Calculated properties

With r2SCAN molecular dynamics, we obtain for the recoil ejection of O from the surface of bare hexagonal La2O3(0001) (outward normal impulse on an outermost oxygen atom bound to the surface via 3 lanthanum neighbors, recoil energy 10.56 eV, one trajectory in a 1.20 nm² simulation cell at 0 K) a ΔPE at 4.83 fs of 0.71 eV, a ΔPE at 9.97 fs of 2.58 eV, a ΔPE at 14.81 fs of 4.46 eV, a ΔPE at 21.71 fs of 6.31 eV, a ΔPE at 30.02 fs of 7.29 eV and a ΔPE at 37.79 fs of 7.84 eV. With r2SCAN, we obtain for the Sr_Hf–V_O center in monoclinic hafnium oxide (3-coordinate O site, mean O–Hf bond length 2.08 Å, spin-only moments 0 μB (charge +2) and 1 μB (charge +1), charge +2 in a higher-lying local minimum) (remark: may be a broken-symmetry spin state; one charge is never the lowest (negative U); one charge would lose its carrier to a band) a ΔQ in the one-dimensional configuration coordinate diagram (+2/+1) of 3.20 amu^½ Å and a max. atomic displacement, +2/+1 of 0.27 Å. With r2SCAN molecular dynamics, we obtain for the recoil ejection of I from the surface of Si(100)-(2×1), with one H on each dimer atom, then modified (H replaced by I: 5.1 per nm²) (kick along the outward normal to the I atom, which has 1 I-Si bond to the surface and is outermost, 1.18 nm² cell at 0 K, one trajectory after a recoil of 4.136 eV) a ΔPE at 22.79 fs of 0.66 eV, a ΔPE at 44.79 fs of 1.40 eV, a ΔPE at 73.39 fs of 2.33 eV, a ΔPE at 112.99 fs of 3.15 eV and a ΔPE at 165.79 fs of 2.97 eV. With LDA, we obtain for GaN (wurtzite), In content 8.33% of cation sites ((0001) film, biaxial strain ε = -3%, one Ga44In4N48 quasirandom cell, lowest-lying unconstrained +P to −P path found, 48 f.u.) (remark: not checked against measurements) an activation barrier for ferroelectric switching of 135.5 meV per formula unit. Calculations on the Sc_Al–N_i center in aluminum nitride (charge +2, spin 1/2, about Cs symmetry, nucleus: N with 3 Al at 1.86 to 1.91 Å and 1 Sc at 2.02 Å, 2.8 Å from the atom with the most spin, mean of 2 alike) with r2SCAN on HSE06 geometries yield an e²Qq/h (¹⁴N) of -1.01 MHz and a Voronoi atomic spin population ρ of 0.018 electrons. Calculations on gaseous SiMe2(NHMe) (name: dimethyl(methylamido)silicon) with binary-encounter-Bethe (BEB) theory on G0W0 levels//ωB97X-D3(BJ) (remark: not checked against measurements) yield an electron energy at the peak of the ionisation cross section of 68 eV. Calculations on the etch step (*Ge)(*GeH)2GeH + H2(g) → (*GeH)2GeH2 + *GeH (H2 breaking the Ge-Ge back bond) on H/Ge(110) at a coverage of one H on every top-layer Ge atom (in-plane cell area of 1.36 nm²) with HSE06-D3(BJ)//r2SCAN+rVV10 with a ωB97M-V cluster correction (remark: r2SCAN+rVV10 missed its lab check on barriers) yield a forward barrier from the adsorbed state of 2.67 eV, an ETS (relative to separated reactants) of 2.62 eV and a ΔE‡_rev of 2.06 eV. Calculations on Si-doped In2O3 (Ia-3, 4.8×10²⁰ cm⁻³, 1.56% of In sites substituted) (dopants: neutral and periodic, site neighbors: 6 O, lattice: undoped r2SCAN, site symmetry: -3, SOC: off) with TASK on r2SCAN geometries (remark: not checked against measurements; another form is close in energy, and other methods may prefer it) yield a rigid-band EF − E_CBM of the pure host at equal electron concentration of 0.758 eV and a g(EF) of the undoped host in the rigid-band model at equal electron concentration of 1.1e+21 per eV per cm³. Calculations on the Ta-Ir compound TaIr in Pmma, orthorhombic with LAK (remark: not checked against measurements; the lattice has imaginary phonons at 295 K in one or more functionals) yield an areal ballistic conductance for transport normal to the (111) plane of 0.962 ×10¹⁵ S/m² and a ⟨G/A⟩ in the ballistic limit, averaged over all plane normals of 0.838 ×10¹⁵ S/m². Calculations on Si diffusion along the Σ3(111)[1-10] symmetric tilt GB in bcc W with PBEsol (remark: the same calculation in r2SCAN missed its lab check) yield an energy of the segregated solute minus that at its most stable site in bulk W of -1.40 eV. With r2SCAN+rVV10//rev-vdW-DF2, we obtain for Co(CH2CHCH2)(CO)3_ad on the CoSi(100) facet terminated by both Co and Si and already bearing CH3 at a surface density of 5.1 nm⁻² (A = 1.56 nm²) (remark: the same calculation in rev-vdW-DF2 missed its lab check on clean surfaces; the energy of spin polarization is rev-vdW-DF2's; an adsorbed state may be short-lived; the slab's lower magnetic state isn't used) a coverage-induced change in adsorption energy from the clean surface (positive if weaker) of 1.03 eV. With r2SCAN ΔSCF, we obtain for the Zr_Y–O_i center in cubic yttrium oxide in Ia-3, cubic (charge -1, on the Y site with 6 O at 2.25 to 2.33 Å, atom: O with 1 Zr at 2.06 Å, 3 Y at 2.26 to 2.29 Å and 4 O at 2.51 to 2.65 Å, part of the defect) (remark: such values missed their lab check) a ΔEB(O 1s) relative to the perfect crystal of -0.73 eV, an initial-state component of the oxygen 1s XPS chemical shift, referenced to the defect-free host of -0.74 eV and a core-hole screening component of the oxygen 1s XPS chemical shift vs. the defect-free crystal of 0.01 eV. Calculations on oxygen vacancy (V_O) close to the interface between amorphous La2O3 and amorphous HfO2 (a-La2O3 side, 2.3 Å from interface 1, site with 4 La nearest neighbors) with HISS (remark: one site in one model; shallow levels aren't counted; includes a wider rearrangement of the stack; a lower structure may be missing) yield a thermodynamically stable charge state with EF at the valence band maximum of amorphous La2O3 of 2 e and a q at EF = E_CBM of amorphous La2O3 of -2 e. With LC-ωPBE-D3(BJ)/SMD//B3LYP-D4, we obtain for Si–N bond cleavage in Si(CH3)2(NH2)-NHSiH3 (SiCN cluster model) by two HF molecules in aqueous solution (associative route in 1 M pre-associated etchant with 3 extra explicit solvent waters) (remark: this method missed its lab check; the change with temperature is unreliable; ωB97M-V's Si-N barriers are far below those from measured etch rates) a log10 k (Eyring, per bond, k in s⁻¹, 80 °C, 1 M preassociated etchant) of 7.5. With PBEsol on rescaled r2SCAN geometries, we obtain for a freestanding [001]-oriented nanowire, 1.23 nm in diameter, of titanium disilicide in Cmcm, orthorhombic (30-atom Ti10Si20 repeat unit, axial transport at 300 K) (remark: not checked against measurements) a ballistic conductance of 5.22 G₀, a specific ballistic conductance Gb/A of 0.343 ×10¹⁵ S/m², a ballistic conductance per area normalized to the bulk value of 0.895 and a σ/σ_bulk (same constant τ) of 0.533. Calculations on a surface Ta atom (bonded to 10 Ta, and to N of the adsorbate; level with the adsorbate-free surface's top heavy atom; one of 2 alike) beside reacted NO (split into N (on Ta) and O (on Ta)) on pristine tantalum (110) substrate (0.81 nm⁻² coverage) with PBEsol ΔSCF on r2SCAN+rVV10 geometries (remark: other products may be lower) yield a Ta 4f7/2 core-level binding energy relative to EF (calibrated against one experimental peak) of 22.22 eV and a Ta 4f7/2 relative binding energy (substrate line set to zero) of 0.65 eV. Calculations on a Ga atom (bonded to 5 O; 3.13 Å from the defect) at an O vacancy holding two H (charge +2; as one H on metal and a hydroxyl; the missing O was bonded to 1 In and 2 Ga; nearest metals Ga at 1.8 Å, Ga at 1.9 Å, In at 2.3 Å, Ga at 3.1 Å and Ga at 3.3 Å) in amorphous In-Ga oxide (In:Ga = 1:5) with r2SCAN (remark: not checked against measurements; a learned potential made the glass; without the cell's charged background, about 0.2 eV higher per unit of positive charge; with the core hole its sign may differ) yield a Ga 1s XPS binding energy shift (initial-state approximation) referenced to the mean of all Ga sites in the defect-free film of 0.26 eV and an initial-state Ga 1s core-level binding energy shift relative to the same atom in the defect-free structure of 0.05 eV. With PBEsol on HSE06 geometries, we obtain for the Al_Si–Be_Si center in 4H-silicon carbide (4H polytype, charge 0, spin 1/2, on the hexagonal site of Si and the quasi-cubic site of Si, about Cs symmetry, nucleus: Si with 4 C at 1.87 to 1.90 Å, 1.87 Å from the atom with the most spin, mean of 2 alike, the lower in isotropic coupling's size of 2 such) (remark: the ground state is unsure; a mean over unlike nuclei or directions; may be spin-contaminated; the isotropic part lacks core polarization) a Si-29 contact hyperfine constant of 6.78 MHz and an anisotropic part b of the silicon-29 hyperfine interaction (where A∥ = a + 2b) of -1.25 MHz. Calculations on Mg on Ga's site next to Mg on Ga's site in wurtzite GaN in P63mc (charge -1, spin 1/2, about Cs symmetry, nucleus: Ga with 4 N at 1.93 to 1.95 Å, 1.93 Å from the atom with the most spin, mean of 2 alike) with DD-PBE0 on HSE06 geometries yield a CQ(⁶⁹Ga) of 6.16 MHz and a Voronoi atomic spin population ρ of -0.006 electrons. With r2SCAN, we obtain for B4 AlN with 8.33% P occupancy of the anion site (no applied stress, Al48P4N44 supercell, polarization reversed uniformly by way of the layered hexagonal phase) (remark: not checked against measurements) an activation barrier for ferroelectric switching of 365.0 meV per formula unit, an energy difference between the reversed and initial states at fixed dopant positions of 0.0 meV per formula unit and a c-axis spontaneous polarization, half the polarization change on switching of 127.0 μC/cm². With r2SCAN+rVV10//rev-vdW-DF2, we obtain for AlI3* dissociation into AlI2* and I* on Al-terminated Al3Ti(110) with 17.9 preadsorbed Ti atoms per nm² (A = 1.4 nm²) (remark: the same calculation in rev-vdW-DF2 missed its lab check on clean surfaces' barriers; the surface itself rearranges; the program warned about an electronic state; the saddle is mainly another motion than the bond's breaking; the clean surface's value is doubtful; further bonds break past the saddle; it binds differently on the clean surface) a ΔEa,app (covered − clean), with gas-phase reference states of -1.79 eV. With optB88-vdW//rev-vdW-DF2, we obtain for Al(CH3)2Cl* dissociation into Al(CH3)2* and Cl* on Al-terminated Al3Ta(110) with 15.1 preadsorbed F atoms per nm² (A = 1.4 nm²) (remark: the same calculation in rev-vdW-DF2 missed its lab check on clean surfaces' barriers; the layer has a lower arrangement that the search missed; the surface itself rearranges; counts from the reactant's rearranged layer; the search may have missed a lower arrangement of the layer; may include a further rebuilding of the surface; it binds differently on the clean surface; the clean surface's value is doubtful) a ΔEa,app (covered − clean), with gas-phase reference states of -1.15 eV. Calculations on an O atom (bonded to 2 Ga and 1 Zn; 2.53 Å from the defect) at interstitial H (charge +1; as a hydroxyl; nearest metals Ga at 2.3 Å, Zn at 2.3 Å, Ga at 2.6 Å, Ga at 2.7 Å and Ga at 2.8 Å) in amorphous oxide of Ga and Zn in the atomic ratio 5:1 with LAK on r2SCAN geometries (remark: such values missed their lab check; a learned potential made the glass; includes a lasting rearrangement of the glass) yield a C_Q(¹⁷O) of 5.41 MHz. Calculations on an O atom (bonded to 1 Ga and 3 Zn; to 1 Ga and 2 Zn without the defect; 3.81 Å from the defect) at an O vacancy with one H 4.0 Å away (charge -1; as H on metal; the missing O was bonded to 2 Ga and 2 Zn; the metals nearest to the vacant site are Ga at 1.3 Å, Zn at 1.8 Å, Zn at 2.1 Å, Zn at 3.2 Å and Zn at 3.4 Å) in amorphous oxide of Ga and Zn in the atomic ratio 1:1 with r2SCAN (remark: such values missed their lab check; a learned potential made the glass; metals trap two of the electrons) yield a C_Q(¹⁷O) of 2.13 MHz and a quadrupole asymmetry parameter η of 0.62. With r2SCAN ΔSCF on r2SCAN+rVV10 geometries, we obtain for a Se atom (in HSe; bonded to H, and to 2 Ta of the surface) of reacted H2Se (split into HSe (on Ta) and H (on N)) on TaN(100) (cubic, clean, distorted) (0.65 nm⁻² coverage) (remark: not checked against measurements; the thin slab distorts; the surface is metastable, as it has a lower form; the slab is probably too thin, so it may be 0.4 eV off; other products may be lower) a Se 3d5/2 BE shift from Se with 2 bonded H neighbors in H2Se vapor (WF of the adsorbate-free surface added) of -4.38 eV, an initial-state Se 3d5/2 binding energy shift (vs. Se bound to 2 H in gaseous H2Se, work function of the adsorbate-free surface added) of -1.01 eV and a final-state (FS) term of the Se 3d5/2 CLS (ref. Se bound to 2 H in H2Se gas, adsorbate-free surface WF added) of -3.37 eV. Calculations on ligand elimination from Al(CH3CH(CH2)CH3)3* to Al(CH3CH(CH2)CH3)2* + CH3CH(CH2)CH3* on the N(CH3)2-covered (3.4 per nm²) Al/Sc-terminated (111) face of Al3Sc (A = 2.03 nm²) with r2SCAN+rVV10//rev-vdW-DF2 (remark: the same calculation in rev-vdW-DF2 missed its lab check on clean surfaces' barriers; the layer rearranges into a higher form than its reference, and a lower one may exist; the barrier may be far too high, as the top wasn't joined to the reactant; getting through the layer probably has a higher barrier; no saddle, as the path falls straight to the products) yield a proposed-path barrier height above the adsorbed initial state of 0.42 eV and a maximum energy along the proposed reaction path, relative to the gas-phase reactant of -0.06 eV. With r2SCAN-D4/SMD//B3LYP-D4, we obtain for H3PO4-assisted aqueous hydrolysis of the Si-O bond of SiF3-OGe(OH)3 (a cluster model of SiGe's oxide) (with 3 extra explicit water molecules and 1 M etchant, via an associative route) (remark: this method missed its lab check) a Gibbs energy ΔG of the post-reactive complex relative to the reactants at infinite separation (25 °C) of 17.1 kJ/mol. Calculations on the ligand transfer F* + SiCl3(CH3) → Cl* + SiFCl2(CH3), which hands Cl to a top Mg atom (originally bonded to 5 F) on MgF2(110) (cell area 1.58 nm²) with r2SCAN+rVV10 (remark: not checked against measurements) yield a most strongly bound state energy found, relative to the isolated reactants of -1.34 eV. With RPBE//rev-vdW-DF2, we obtain for the reaction Hf(N(CH3)2)CpN* → HfCpN* + N(CH3)2* on Hf/N-terminated HfN(100) a forward activation barrier from the adsorbed reactant of 1.34 eV. With PBEsol on HSE06 geometries, we obtain for the Y_Hf–H_i center in hafnium silicate in I4_1/amd, tetragonal (charge +1, spin 1/2, about C1 symmetry, nucleus: Y with 8 O at 2.14 to 2.63 Å and 1 H at 2.62 Å, part of the defect, 2.63 Å from the atom with the most spin) a Voronoi atomic spin population ρ of 0.001 electrons. With r2SCAN+rVV10, we obtain for the band of the Si-N stretch of N bonded to two C and Si (mixed with the symmetric N-C stretch of CH3 bonded to N; one mode per cell) at the reacting site after the step SiMe3(NMe2) → SiMe3* + NMe2* on bare (0001) surface of β-Si3N4 (simulation cell of 1.5 nm²) (remark: the product may have lower forms) a mean internuclear distance r of the bonds taking part in the stretch of 1.700 Å, a Cartesian interatomic force constant along the bond of 22.7 eV/Å² and a share of the assigned vibration in the band of 42 %. With HSE06, we obtain for Cl on O's site next to Zr on Al's site in alpha-Al2O3 in R-3c (charge +1, spin 1/2, about C1 symmetry, nucleus: Zr with 5 O at 2.01 to 2.27 Å and 1 Cl at 2.39 Å, part of the defect and with the most spin) (remark: not checked against measurements) a ⁹¹Zr quadrupole coupling constant CQ of -72.6 MHz and a η of 0.47.